Relaxed structures from a DFT study of the aqueous oxidation of the Ga-As bond of Ga(OH)2(H2O)-AsH2 (a cluster model of GaAs) by H2O2; 6 further explicit waters

They can include metastable forms and fragments. Learned potentials proposed many of the starting structures.

The reactants' complex (1 As, 1 Ga, 20 H and 11 O atoms, singlet), relaxed in B3LYP-D4 in a continuum of water:
33
pbc="F F F"
O -0.625 0.478 -1.804
Ga -0.369 1.373 -0.15
O 1.347 2.146 -0.312
O 0.154 -0.159 0.972
As -2.151 2.612 0.923
O 2.601 0.459 -1.879
O 1.746 0.541 -3.043
O 1.702 -1.718 -0.424
O -0.614 -2.189 -1.876
O -1.915 -1.467 1.827
O -2.593 -3.074 -0.237
O 2.997 2.202 1.902
O 1.237 0.61 3.464
H -1.341 0.876 -2.32
H 1.298 3.044 -0.675
H -0.642 -0.7 1.3
H 0.786 -0.799 0.494
H -2.29 3.564 -0.262
H -3.22 1.665 0.383
H 2.231 1.183 -1.278
H 0.824 0.48 -2.65
H 0.984 -2.074 -0.996
H 2.121 -1.015 -0.977
H -0.683 -1.192 -1.904
H -0.59 -2.48 -2.8
H -1.699 -2.035 2.583
H -2.212 -2.086 1.107
H -3.452 -2.851 -0.626
H -1.921 -2.785 -0.906
H 2.423 2.202 1.1
H 2.472 1.69 2.552
H 0.572 1.17 3.892
H 0.821 0.331 2.619

The products' complex (1 As, 1 Ga, 20 H and 11 O atoms, singlet), relaxed in B3LYP-D4 in a continuum of water:
33
pbc="F F F"
O 1.201 -1.378 -1.422
Ga -0.223 -0.747 -0.44
O -1.915 -1.004 -1.129
O -0.11 -1.794 1.185
As 1.357 1.732 0.885
O 1.643 0.532 -3.429
O -0.104 1.054 -0.01
O 3.439 -1.817 -0.04
O -3.639 -0.208 0.824
O 2.203 -1.381 2.324
O -2.154 -1.373 2.74
O -0.227 2.285 -2.414
O -2.365 2.256 0.836
H 1.407 -0.751 -2.153
H -2.019 -1.886 -1.516
H -0.884 -1.663 1.828
H 0.757 -1.656 1.692
H 0.762 3.132 1.039
H 2.155 2.141 -0.358
H 2.52 0.929 -3.319
H -1.526 1.834 0.508
H 3.706 -2.734 -0.203
H 2.616 -1.678 -0.593
H -3.109 -0.571 0.069
H -3.325 0.726 0.875
H 2.75 -1.574 1.516
H 2.208 -0.409 2.382
H -2.784 -0.954 2.088
H -2.59 -2.187 3.036
H -0.221 1.894 -1.5
H 0.111 3.186 -2.305
H 1.01 1.224 -3.112
H -2.649 2.838 0.115

An intermediate (1 As, 1 Ga, 20 H and 11 O atoms, singlet), relaxed in B3LYP-D4 in a continuum of water:
33
pbc="F F F"
O -1.989 0.423 -0.581
Ga -0.581 1.481 0.072
O 0.738 1.354 -1.372
O -1.84 -3.644 -0.471
As -1 3.702 0.93
O -0.442 0.097 2.486
O 0.333 0.279 1.272
O 2.674 1.462 1.935
O 3.004 2.427 -0.581
O -2.268 -1.522 1.243
O 1.42 -2.048 0.46
O -1.513 -1.601 -2.378
O 1.154 -1.094 -2.12
H -2.783 0.945 -0.769
H 1.618 1.784 -1.128
H -1.012 -4.092 -0.239
H -1.973 -2.965 0.233
H 0.468 4.091 0.774
H -1.364 4.233 -0.454
H -1.116 -0.571 2.197
H 0.981 -1.227 0.805
H 1.82 0.986 1.755
H 3.309 0.768 2.166
H 2.972 2.13 0.367
H 2.942 3.395 -0.548
H -2.298 -0.808 0.546
H -3.148 -1.529 1.652
H 0.765 -2.752 0.581
H 1.333 -1.527 -1.25
H -1.624 -2.39 -1.8
H -1.729 -0.842 -1.781
H 0.936 0.402 -1.685
H 0.215 -1.347 -2.317

The reactants' complex (1 As, 1 Ga, 20 H and 11 O atoms, singlet), relaxed in B3LYP-D4 in a continuum of water:
33
pbc="F F F"
O -1.932 0.81 -1.385
Ga -0.865 1.549 -0.02
O 0.862 1.081 -0.826
O -0.887 0.356 1.451
As -1.001 3.938 0.387
O 0.942 -3.349 1.581
O 1.884 -2.43 0.99
O 1.531 -0.194 2.408
O 2.81 1.648 0.867
O -1.386 -2.262 0.948
O -0.732 1.28 -3.811
O -1.601 -1.801 -1.778
O 1.101 -1.423 -1.475
H -2.841 1.146 -1.362
H 1.647 1.316 -0.245
H -1.463 0.69 2.156
H 0.598 0.037 2.12
H -2.48 3.85 0.757
H -0.555 3.791 1.839
H 0.05 -2.97 1.304
H -1.178 1.128 -2.942
H 1.821 -1.626 1.582
H 1.517 -0.236 3.376
H 3.687 1.335 0.595
H 2.496 0.998 1.542
H -1.543 -2.272 -0.021
H -1.242 -1.3 1.151
H 0.21 1.323 -3.588
H 1.34 -1.861 -0.625
H -1.824 -0.831 -1.693
H -2.098 -2.139 -2.537
H 0.966 0.103 -1.09
H 0.167 -1.685 -1.654

An intermediate (1 As, 1 Ga, 20 H and 11 O atoms, singlet), relaxed in B3LYP-D4 in a continuum of water:
33
pbc="F F F"
O -2.357 1.898 -0.352
Ga -2.166 0.052 -0.531
O -1.119 -0.256 -2.035
O 0.058 3.083 0.013
As -3.875 -1.582 -0.005
O -1.014 0.224 2.177
O -0.658 -0.212 0.854
O 2.582 -0.501 -1.211
O 0.978 1.621 -2.148
O 2.926 -0.071 1.472
O 0.146 -2.627 0.939
O 1.131 1.773 2.269
O 0.55 -2.263 -1.683
H -3.052 2.126 0.283
H -0.448 0.457 -2.146
H -0.849 2.687 -0.051
H 0.451 2.687 0.82
H -4.474 -0.704 1.091
H -4.827 -1.035 -1.066
H -0.254 0.853 2.358
H -0.353 -1.191 0.965
H 1.94 -1.224 -1.427
H 3.392 -0.713 -1.699
H 0.732 2.168 -1.362
H 1.62 0.959 -1.814
H 2.809 -0.262 0.509
H 2.737 -0.91 1.919
H -0.583 -3.238 1.128
H 0.301 -2.691 -0.04
H 1.449 2.215 3.071
H 1.838 1.123 2.006
H -0.142 -1.556 -1.882
H 0.534 -2.891 -2.421

An intermediate (1 As, 1 Ga, 20 H and 11 O atoms, singlet), relaxed in B3LYP-D4 in a continuum of water:
33
pbc="F F F"
O -2.444 1.842 -0.378
Ga -2.171 0 -0.441
O -1.08 -0.303 -1.949
O -0.079 3.157 -0.295
As -3.951 -1.562 0.068
O -0.852 0.214 2.135
O -0.573 -0.181 0.783
O 2.801 0.845 0.4
O 1.172 1.162 -1.828
O 3.082 -1.745 1.138
O 0.486 -2.423 0.825
O 0.903 2.199 1.998
O -0.061 -2.808 -1.806
H -3.135 2.089 0.253
H -1.561 -0.177 -2.78
H -0.983 2.743 -0.3
H 2.256 1.312 1.069
H -2.948 -2.691 0.291
H -3.95 -1.167 1.543
H -0.216 0.984 2.225
H -0.12 -1.147 0.846
H 2.262 0.902 -0.422
H 1.539 1.271 -2.717
H 0.434 2.582 -0.905
H 0.538 2.67 1.194
H 3.703 -2.159 0.52
H 1.462 -2.258 0.917
H 3.021 -0.794 0.851
H 0.34 -2.687 -0.121
H 1.025 2.872 2.685
H 0.356 0.597 -1.932
H -0.471 -1.907 -1.915
H -0.786 -3.434 -1.953
